## SnSi₁₁ [P4̄m2]
HSE06 hybrid DFT results
calculated energy band gap: 0.87 eV

## LaPdGaSi [R3m]
optB88-vdW results
calculated energy band gap: 0.00 eV

## TiAg₂ [P4/nmm]
OFR2 results
density of states within about 0.2 eV of the Fermi energy: 0.534 states/eV per atom

## TiMoSi₂ [Pmm2]
PBEsol+DMFT results
max. long-lived d moment (PM state): 0.083 μ_B
largest instantaneous d-shell magnetic moment: 1.725 μ_B
quasi-particle mass in units of the bare band mass: 1.104

## BaPbW2O6 [Fm-3m]
PET-OMAD-S (machine-learned potential) results
atomic volume: 12.9 A^3/atom

## ZrTaTi₂Ge₂ [P4mm]
HSE06 hybrid DFT results
remark: without LO-TO splitting
highest Γ-point phonon frequency: 379 cm-1

## Cd₂SnSiAs₄ [I4̄]
r2SCAN meta-GGA results
calculated energy band gap: 0.52 eV

## NaSc₂BiO₆ [R3]
revPBE0+SOC results
calculated lowest direct band-gap energy E_dir: 4.279 eV
shear modulus (VRH average): 60.41 GPa
aggregate Young's modulus Y (VRH): 155.6 GPa
C11: 223.6 GPa
C12: 100.6 GPa
C13: 67.65 GPa